DFT results

Calculations on defective rutile TiO$_2$ with 2 O substituted by N and 1 additional O atom removed in a cell of 8 formula units (lowest-energy configuration found, zero stress, space group Imm2, ideal rutile axes a ≤ b) with PBEsol (remark: not checked against measurements; undoped rutile TiO2 comes out much too soft; includes local shifts around the defects) yield a mean polar displacement of Ti along a of 0.025 Å, a mean polar displacement of Ti along b of 0.025 Å, a mean polar displacement of Ti along c of 0.000 Å and an ionic polarization from formal charges of 8.4 μC/cm². With r2SCAN+rVV10, we obtain for Y/Al co-doped SrTiO$_3$ perovskite (1 Y replacing Sr and 1 Al replacing Ti per 8 f.u.) (single SQS, zero stress, space group P1, pseudocubic axes with a ≤ b ≤ c) (remark: not checked against measurements; omits the quantum motion that keeps real SrTiO3 non-polar; includes local shifts around the defects) a mean polar displacement of Ti along a of 0.013 Å, a mean polar displacement of Ti along b of 0.032 Å and a mean polar displacement of Ti along c of 0.046 Å. Calculations on Zn/La co-doped SrTiO$_3$ perovskite (1 Zn replacing Ti and 2 La replacing Sr per 8 f.u.) (zero-stress geometry in P1, lowest-energy atomic arrangement found, axes chosen so that a$_{pc}$ ≤ b$_{pc}$ ≤ c$_{pc}$) with r2SCAN+rVV10 (remark: not checked against measurements; omits the quantum motion that keeps real SrTiO3 non-polar; includes local shifts around the defects) yield a mean polar displacement of Ti along a of 0.041 Å, a mean polar displacement of Ti along b of 0.029 Å and a mean polar displacement of Ti along c of 0.047 Å. With PBEsol, we obtain for the perovskite phase of SrTiO$_3$ ((001) film clamped to the lattice of BaSnO3, space group Ima2, pseudocubic axes a ≤ b) (remark: not checked against measurements; omits the quantum motion that keeps real SrTiO3 non-polar) a mean polar displacement of Ti along a of 0.218 Å, a mean polar displacement of Ti along b of 0.218 Å and a mean polar displacement of Ti along c of 0.000 Å. Calculations on an anatase cell of 8 TiO$_2$ units in which tungsten replaces 1 of the titanium atoms and nitrogen replaces 2 of the oxygen atoms (most stable of the configurations considered, cell and ions relaxed without stress, Cm (No. 8), a ≤ b along the ideal anatase axes) with LDA (remark: not checked against measurements; includes local shifts around the defects) yield a mean polar displacement of Ti along a of 0.000 Å, a mean polar displacement of Ti along b of 0.006 Å, a mean polar displacement of Ti along c of 0.004 Å and an ionic polarization from formal charges of 7.9 μC/cm². With r2SCAN+rVV10, we obtain for rutile TiO2 with 2 Al for Ti and 1 O vacancy in 24 formula units (lowest arrangement found, stress-free, space group Amm2, the ideal rutile cell's axes a ≤ b) (remark: not checked against measurements; functionals disagree on whether it's polar; undoped rutile TiO2 comes out much too soft; includes local shifts around the defects) a mean polar displacement of Ti along a of 0.012 Å, a mean polar displacement of Ti along b of 0.012 Å and a mean polar displacement of Ti along c of 0.000 Å. Calculations on anatase TiO2 with 1 Dy for Ti and 1 F for O in 8 formula units (lowest arrangement found, stress-free, space group Cm, the ideal anatase cell's axes a ≤ b) with r2SCAN+rVV10 (remark: not checked against measurements; the anatase cell is probably only metastable; includes local shifts around the defects) yield a mean polar displacement of Ti along a of 0.012 Å, a mean polar displacement of Ti along b of 0.000 Å and a mean polar displacement of Ti along c of 0.054 Å. With PBEsol, we obtain for rutile-type TiO$_2$ with 1 substitutional Mg on the Ti sublattice and 1 vacancy on the O sublattice per 8-formula-unit cell (lowest-energy configuration sampled, (001) thin film at +2% biaxial epitaxial strain, space group P1, axes referred to ideal rutile with a ≤ b) (remark: not checked against measurements; functionals disagree on whether it's polar; undoped rutile TiO2 comes out much too soft; includes local shifts around the defects) a mean polar displacement of Ti along a of 0.014 Å, a mean polar displacement of Ti along b of 0.006 Å and a mean polar displacement of Ti along c of 0.086 Å. With LDA, we obtain for rutile-type TiO$_2$ with 2 substitutional Al on the Ti sublattice and 1 vacancy on the O sublattice per 8-formula-unit cell ((110) film held at 50% of the full epitaxial strain for a SnO$_2$ substrate, most favorable configuration found, Cm (No. 8), ideal rutile coordinate system with a ≤ b) (remark: not checked against measurements; functionals disagree on whether it's polar; undoped rutile TiO2 comes out much too soft; includes local shifts around the defects) a mean polar displacement of Ti along a of 0.007 Å, a mean polar displacement of Ti along b of 0.007 Å and a mean polar displacement of Ti along c of 0.158 Å. Calculations on TiO$_2$ (rutile) ((101) film at +3% biaxial strain, space group P1, the ideal rutile cell's axes) with r2SCAN+rVV10 (remark: not checked against measurements; undoped rutile TiO2 comes out much too soft) yield a mean polar displacement of Ti along a of 0.002 Å, a mean polar displacement of Ti along b of 0.001 Å, a mean polar displacement of Ti along c of 0.001 Å and an ionic polarization from formal charges of 0.4 μC/cm². Calculations on the 8-formula-unit anatase TiO$_2$ cell containing 1 Ba_Ti and 1 oxygen vacancy (V_O) (most stable of the configurations considered, cell and ions relaxed without stress, Cm (No. 8), a ≤ b along the ideal anatase axes) with r2SCAN+rVV10 (remark: not checked against measurements; the anatase cell is probably only metastable; the anatase cell is partly reconstructed; an anion lies between two sites, so this means little; functionals give different space groups; includes local shifts around the defects) yield a mean polar displacement of Ti along a of 0.000 Å, a mean polar displacement of Ti along b of 0.163 Å and a mean polar displacement of Ti along c of 0.164 Å. Calculations on a periodic stack of TiO$_2$ and SnO$_2$ (001) layers sharing one rutile lattice (1 and 1 cation planes in turn, stress-free, space group Cmm2, the ideal rutile cell's axes a ≤ b) with r2SCAN+rVV10 (remark: not checked against measurements; undoped rutile TiO2 comes out much too soft) yield a mean polar displacement of Ti along a of 0.000 Å, a mean polar displacement of Ti along b of 0.000 Å and a mean polar displacement of Ti along c of 0.113 Å. Calculations on rutile-type TiO$_2$ with 2 substitutional Al on the Ti sublattice and 1 vacancy on the O sublattice per 16-formula-unit cell (epitaxial (101) film at 50% of the coherent strain on SnO$_2$, lowest in energy of the configurations tested, P1, referred to ideal rutile axes) with r2SCAN+rVV10 (remark: not checked against measurements; the rutile cell can't hold a distortion that may lower it; for one orientation of the dopants; undoped rutile TiO2 comes out much too soft; includes local shifts around the defects) yield a mean polar displacement of Ti along a of 0.015 Å, a mean polar displacement of Ti along b of 0.022 Å and a mean polar displacement of Ti along c of 0.044 Å. Calculations on the perovskite phase of BaTiO$_3$ (epitaxial (001) film, in-plane biaxial strain of +3%, orthorhombic Amm2, pseudocubic a ≤ b) with PBEsol (remark: not checked against measurements) yield a mean polar displacement of Ti along a of 0.179 Å, a mean polar displacement of Ti along b of 0.179 Å and a mean polar displacement of Ti along c of 0.000 Å. With r2SCAN+rVV10, we obtain for an anatase TiO$_2$ supercell of 8 formula units with 2 Ga and 1 Mo substituting for Ti (most stable of the configurations considered, cell and ions relaxed without stress, Cm (No. 8), a ≤ b along the ideal anatase axes) (remark: not checked against measurements; includes local shifts around the defects) a mean polar displacement of Ti along a of 0.000 Å, a mean polar displacement of Ti along b of 0.007 Å, a mean polar displacement of Ti along c of 0.024 Å and an ionic polarization from formal charges of 1.9 μC/cm². With r2SCAN+rVV10, we obtain for Ce-doped rutile TiO$_2$ (4 Ce replacing Ti in 8 formula units) (disorder modeled by one unstressed quasirandom cell, P1 space group, ideal rutile frame with b ≥ a) (remark: not checked against measurements; the rutile cell is partly reconstructed; undoped rutile TiO2 comes out much too soft; includes local shifts around the defects) a mean polar displacement of Ti along a of 0.103 Å, a mean polar displacement of Ti along b of 0.109 Å and a mean polar displacement of Ti along c of 0.177 Å. Calculations on Ce-doped anatase TiO$_2$ (1 Ce replacing Ti per 8 f.u.) (stress-free, space group Cm, the ideal anatase cell's axes a ≤ b) with PBEsol (remark: not checked against measurements; functionals give different space groups; includes local shifts around the defects) yield a mean polar displacement of Ti along a of 0.006 Å, a mean polar displacement of Ti along b of 0.000 Å and a mean polar displacement of Ti along c of 0.054 Å. With r2SCAN+rVV10, we obtain for Sn-alloyed SrTiO$_3$ perovskite with 1 Sn on the Ti sublattice per 8 formula units (stress-free, space group R3, pseudocubic axes a ≤ b ≤ c) (remark: not checked against measurements; omits the quantum motion that keeps real SrTiO3 non-polar; includes local shifts around the defects) a mean polar displacement of Ti along a of 0.047 Å, a mean polar displacement of Ti along b of 0.047 Å and a mean polar displacement of Ti along c of 0.047 Å. With LDA, we obtain for rutile TiO2 with 1 Ge for Ti in 8 formula units ((110) film clamped to the lattice of RuO2, space group Cm, the ideal rutile cell's axes a ≤ b) (remark: not checked against measurements; for one orientation of the dopants; undoped rutile TiO2 comes out much too soft; includes local shifts around the defects) a mean polar displacement of Ti along a of 0.003 Å, a mean polar displacement of Ti along b of 0.003 Å and a mean polar displacement of Ti along c of 0.039 Å. Calculations on rutile TiO2 with 2 Mg for Ti and 2 O vacancies in 8 formula units (lowest arrangement found, stress-free, space group P1, the ideal rutile cell's axes a ≤ b) with r2SCAN+rVV10 (remark: not checked against measurements; the rutile cell is probably only metastable; undoped rutile TiO2 comes out much too soft; includes local shifts around the defects) yield a mean polar displacement of Ti along a of 0.120 Å, a mean polar displacement of Ti along b of 0.028 Å, a mean polar displacement of Ti along c of 0.060 Å and an ionic polarization from formal charges of 15.5 μC/cm². With PBEsol, we obtain for rutile TiO2 with 5 Hf for Ti in 8 formula units (one quasi-random cell, stress-free, space group Imm2, the ideal rutile cell's axes a ≤ b) (remark: not checked against measurements; undoped rutile TiO2 comes out much too soft; includes local shifts around the defects) a mean polar displacement of Ti along a of 0.106 Å, a mean polar displacement of Ti along b of 0.106 Å and a mean polar displacement of Ti along c of 0.000 Å. Calculations on the perovskite phase of SrTiO$_3$ ((001) film at +2% biaxial strain, space group Ima2, pseudocubic axes a ≤ b) with PBEsol (remark: not checked against measurements; omits the quantum motion that keeps real SrTiO3 non-polar) yield a mean polar displacement of Ti along a of 0.122 Å, a mean polar displacement of Ti along b of 0.122 Å and a mean polar displacement of Ti along c of 0.000 Å. With r2SCAN+rVV10, we obtain for Zn-alloyed SrTiO$_3$ perovskite with 1 Zn on the Sr sublattice per 8 formula units (stress-free, space group Amm2, pseudocubic axes a ≤ b ≤ c) (remark: not checked against measurements; omits the quantum motion that keeps real SrTiO3 non-polar; includes local shifts around the defects) a mean polar displacement of Ti along a of 0.000 Å, a mean polar displacement of Ti along b of 0.113 Å and a mean polar displacement of Ti along c of 0.113 Å. With LDA, we obtain for Ba-alloyed SrTiO$_3$ perovskite with 3 Ba on the Sr sublattice per 4 formula units (lowest arrangement found, (110) film at -2% biaxial strain, space group Pmm2, pseudocubic axes a ≤ b) (remark: not checked against measurements; for one orientation of the dopants; omits the quantum motion that keeps real SrTiO3 non-polar; includes local shifts around the defects) a mean polar displacement of Ti along a of 0.071 Å, a mean polar displacement of Ti along b of 0.071 Å and a mean polar displacement of Ti along c of 0.000 Å. Calculations on Hf-alloyed SrTiO$_3$ perovskite with 1 Hf on the Ti sublattice per 4 formula units ((001) layer biaxially strained by 0%, P1 space group, pseudocubic a axis no longer than b) with LDA (remark: not checked against measurements; for one orientation of the dopants; its symmetry isn't settled; omits the quantum motion that keeps real SrTiO3 non-polar; includes local shifts around the defects) yield a mean polar displacement of Ti along a of 0.043 Å, a mean polar displacement of Ti along b of 0.036 Å and a mean polar displacement of Ti along c of 0.067 Å. Calculations on La/Al co-doped SrTiO$_3$ perovskite (1 La replacing Sr and 1 Al replacing Ti per 4 f.u.) (most stable of the configurations considered, (001) layer under +3% equibiaxial strain, sp. gr. P1, a ≤ b (pseudocubic)) with LDA (remark: not checked against measurements; for one orientation of the dopants; omits the quantum motion that keeps real SrTiO3 non-polar; includes local shifts around the defects) yield a mean polar displacement of Ti along a of 0.063 Å, a mean polar displacement of Ti along b of 0.073 Å and a mean polar displacement of Ti along c of 0.005 Å. Calculations on Zr-alloyed SrTiO$_3$ perovskite with 1 Zr on the Ti sublattice per 4 formula units (epitaxial (111) film, misfit strain -2%, P1 symmetry, a ≤ b ≤ c in pseudocubic notation) with LDA (remark: not checked against measurements; for one orientation of the dopants; omits the quantum motion that keeps real SrTiO3 non-polar; includes local shifts around the defects) yield a mean polar displacement of Ti along a of 0.001 Å, a mean polar displacement of Ti along b of 0.007 Å and a mean polar displacement of Ti along c of 0.052 Å. Calculations on an anatase cell of 8 TiO$_2$ units in which magnesium replaces 1 of the titanium atoms and fluorine replaces 2 of the oxygen atoms (most stable of the configurations considered, cell and ions relaxed without stress, Cm (No. 8), a ≤ b along the ideal anatase axes) with PBEsol (remark: not checked against measurements; includes local shifts around the defects) yield a mean polar displacement of Ti along a of 0.019 Å, a mean polar displacement of Ti along b of 0.000 Å, a mean polar displacement of Ti along c of 0.054 Å and an ionic polarization from formal charges of 9.0 μC/cm². Calculations on perovskite SrTiO$_3$ with 1 Mg_Ti and 2 Nb_Ti substitutions in 8 formula units (zero-stress geometry in P1, lowest-energy atomic arrangement found, axes chosen so that a$_{pc}$ ≤ b$_{pc}$ ≤ c$_{pc}$) with LDA (remark: not checked against measurements; omits the quantum motion that keeps real SrTiO3 non-polar; includes local shifts around the defects) yield a mean polar displacement of Ti along a of 0.002 Å, a mean polar displacement of Ti along b of 0.002 Å and a mean polar displacement of Ti along c of 0.042 Å. With PBEsol, we obtain for Ba-alloyed SrTiO$_3$ perovskite with 1 Ba on the Sr sublattice per 4 formula units ((111) film at 0% biaxial strain, space group Pm, pseudocubic axes a ≤ b ≤ c) (remark: not checked against measurements; for one orientation of the dopants; omits the quantum motion that keeps real SrTiO3 non-polar; includes local shifts around the defects) a mean polar displacement of Ti along a of 0.052 Å, a mean polar displacement of Ti along b of 0.069 Å and a mean polar displacement of Ti along c of 0.069 Å. Calculations on Mg/La co-doped SrTiO$_3$ perovskite (1 Mg replacing Ti and 2 La replacing Sr per 8 f.u.) (zero-stress geometry in P1, lowest-energy atomic arrangement found, axes chosen so that a$_{pc}$ ≤ b$_{pc}$ ≤ c$_{pc}$) with PBEsol (remark: not checked against measurements; functionals disagree on how polar it is; omits the quantum motion that keeps real SrTiO3 non-polar; includes local shifts around the defects) yield a mean polar displacement of Ti along a of 0.040 Å, a mean polar displacement of Ti along b of 0.034 Å and a mean polar displacement of Ti along c of 0.050 Å. With r2SCAN+rVV10, we obtain for rutile TiO2 with 2 Al for Ti and 1 O vacancy in 8 formula units (lowest arrangement found, (001) film at +1% biaxial strain, space group Cm, the ideal rutile cell's axes a ≤ b) (remark: not checked against measurements; undoped rutile TiO2 comes out much too soft; includes local shifts around the defects) a mean polar displacement of Ti along a of 0.044 Å, a mean polar displacement of Ti along b of 0.044 Å, a mean polar displacement of Ti along c of 0.041 Å and an ionic polarization from formal charges of 13.5 μC/cm².